DFT results

amorphous HfO2 with 6.7 OH per nm², full inhibitor layer of pyridine (bound by pyridine → pyridine*), 1.19 nm² cell, 1.7 molecules per nm² by HSE06-D3(BJ)//r2SCAN+rVV10 (remark: r2SCAN+rVV10 missed its lab check on layers' densities and losses; one more molecule would fit; one patch of a glass that a learned potential made; this layer may not form) -> mean reaction energy per molecule -1.18 eV, reaction energy of putting back the most weakly held molecule -0.88 eV
amorphous Si3N4 with 4.3 NH2 and 4.3 NH per nm², full inhibitor layer of pivalic acid (bound by tBuCOOH + NH2* → C5H9O2* + NH3), 1.16 nm² cell, 3.4 molecules per nm² by r2SCAN+rVV10 (remark: this method missed its lab check on layers' densities and losses; one patch of a glass that a learned potential made; the slab has a lower form) -> mean reaction energy per molecule -0.64 eV, reaction energy of putting back the most weakly held molecule -0.38 eV
bare W(110), full inhibitor layer of (dimethylamino)trimethylsilane (bound by SiMe3(NMe2) → SiC5H14N* + ½ H2), 1.48 nm² cell, 2.0 molecules per nm² by rev-vdW-DF2//r2SCAN+rVV10 (remark: r2SCAN+rVV10 missed its lab check on layers' densities and losses) -> mean reaction energy per molecule -1.21 eV, reaction energy of putting back the most weakly held molecule -1.09 eV
bare Mo(110), full inhibitor layer of tris(dimethylamino)(methyl)silane (bound by SiMe(NMe2)3 → SiC5H15N2* + C2H6N*), 1.54 nm² cell, 1.3 molecules per nm² by r2SCAN+rVV10 (remark: this method missed its lab check on layers' densities and losses) -> mean reaction energy per molecule -3.35 eV, reaction energy of putting back the most weakly held molecule -3.01 eV
amorphous SiO2 with 4.1 OH per nm², full inhibitor layer of 3-hexyne (bound by hexyne + H* → C6H11*), 1.45 nm² cell, 3.4 molecules per nm² by optB88-vdW//r2SCAN+rVV10 (remark: r2SCAN+rVV10 missed its lab check on layers' densities and losses; one patch of a glass that a learned potential made; the slab has a lower form; this layer may not form) -> mean reaction energy per molecule -1.58 eV
a-Al$_2$O$_3$ slab with 7.2 surface OH per nm², full inhibitor layer of butylamine (bound by BuNH2 + OH* → C4H10N* + H2O), 1.11 nm² cell, 3.6 molecules per nm² by optB88-vdW//r2SCAN+rVV10 (remark: r2SCAN+rVV10 missed its lab check on layers' densities and losses; one patch of a glass that a learned potential made; some protons have moved; the full layer is unfavourable at 200 °C and 100 Pa; the slab has a lower form) -> mean reaction energy per molecule -0.08 eV, reaction energy of putting back the most weakly held molecule 0.13 eV
clean Ru(0001), full inhibitor layer of isopropanol (bound by iPrOH → C3H7O* + ½ H2), 1.57 nm² cell, 3.8 molecules per nm² by rev-vdW-DF2//r2SCAN+rVV10 (remark: r2SCAN+rVV10 missed its lab check on layers' densities and losses) -> mean reaction energy per molecule -0.94 eV, reaction energy of putting back the most weakly held molecule -0.72 eV
clean Cu(111), full inhibitor layer of aniline (bound by aniline → C6H6N* + ½ H2), 1.48 nm² cell, 5.4 molecules per nm² by RPBE//r2SCAN+rVV10 (remark: r2SCAN+rVV10 missed its lab check on layers' densities and losses; the full layer is unfavourable at 200 °C and 100 Pa) -> mean reaction energy per molecule 1.56 eV, reaction energy of putting back the most weakly held molecule 2.85 eV
TiN (100), bare, full inhibitor layer of diethyl sulfide (bound by Et2S → C2H5S* + C2H5*), 1.78 nm² cell, 2.2 molecules per nm² by r2SCAN+rVV10 (remark: this method missed its lab check on layers' densities and losses) -> mean reaction energy per molecule -1.53 eV, reaction energy of putting back the most weakly held molecule -1.45 eV